Computed values

With r2SCAN, we obtain for Cu2Pd5Y2Lu7 (space group P4mm, no. 99) (remark: the magnetic order is undecided) a maximum local magnetic moment of 0.19 Bohr magnetons, a saturation magnetization of 0.02 T, an unsigned degree of spin polarisation at EF of 6 % and a FM stabilisation energy against the most favourable competing order of -2 meV per magnetic atom.
With r2SCAN+rVV10, we obtain for CdAgTlSe2 (space group I-4m2, no. 119) an atomic volume of 25.4 Å³ per atom.
With r2SCAN, we obtain for TlHS (space group P21/m, no. 11) an average electron effective mass of 0.47 mₑ.
With r2SCAN, we obtain for Pd3Si (space group R-3c) a fraction of incident solar radiation absorbed by a flat surface of 38 %, a −Re(ε)/Im(ε) at a wavelength of 633 nm of 0.29, a reflectivity at 633 nm of 63 %, a luminous transmittance in daylight (10 nm film) of 23 %, a variation of reflectance R with polarisation at 633 nm of 4 points and an average interband ε2 from 800 to 2500 nm of 56.4.
With r2SCAN, we obtain for Pt3PdS4 (space group Pmmm, no. 47) a mass density of 9.09 g/cm^3, an energy relative to the most stable decomposition products of 1 meV per atom and a crystal binding energy relative to isolated atoms of 4.64 eV atom⁻¹.
Calculations on B2 RuTa (space group Pm-3m, no. 221) with r2SCAN yield an energy relative to the most stable decomposition products of 99 meV per atom and a total DOS at the Fermi energy of 1.00 per eV per atom.
With PBEsol, at 300 K with vibrations, we obtain for BaB2C4 (space group Ama2, no. 40) a vibrationally corrected PBEsol equilibrium volume at 300 K of 13.21 Å³ per atom.
With G0W0 with the Wannier-Mott model (from r2SCAN), we obtain for Mg2Ga2O5 (space group C2/m) a lowest G₀W₀-BSE excitation energy at Q = 0 of 4.86 eV.
Calculations on Li3TlCl6 (space group R3) with r2SCAN yield a high-frequency relative permittivity of 3.47.
Calculations on Pb4BaSe5 (space group I4/m, no. 87) with r2SCAN+rVV10 yield a maximum eigenvalue of the hole effective-mass tensor of 0.66 mₑ, a vertical energy spacing from the valence band edge to the next band below of 0.42 eV, a minimum CB to CB+1 separation ΔE_min around the CBM of 0.44 eV, a smallest separation ΔE_min to the next band for near-edge hole states of 0.17 eV and a larger of the average electron and hole effective masses of 0.46 mₑ.
With r2SCAN+rVV10, we obtain for PdHgCs2Br6 (space group I4/mmm, no. 139) a bulk modulus B0 of 20 GPa.
Calculations on Heusler SnTiRu2 with r2SCAN yield a net spin moment of 0.00 Bohr magnetons per atom.
With r2SCAN, we obtain for AlMg2 (space group P-62m, no. 189) a mass density of 2.06 g/cm^3, a crystal binding energy relative to isolated atoms of 2.33 eV atom⁻¹ and a total DOS at the Fermi energy of 0.369 per eV per atom.
With HSE06+D3, we obtain for Sn2TeI2 (space group R-3m) a formation energy of -0.42 eV atom⁻¹.
Calculations on ScSbSi2Te6 (space group R3, no. 146) with optB86b-vdW yield an atomic volume of 31.2 Å³ per atom.
Calculations on CsCl-type BiTh with r2SCAN yield a fraction of incident solar radiation absorbed by a flat surface of 50 %, a −Re(ε)/Im(ε) at a wavelength of 555 nm of 0.00, a reflectivity at 555 nm of 53 %, a luminous transmittance in daylight (10 nm film) of 16 %, a variation of reflectance R with polarisation at 555 nm of 0 points and a plasma frequency anisotropy ωp,mid/ωp,max along the principal axes of 1.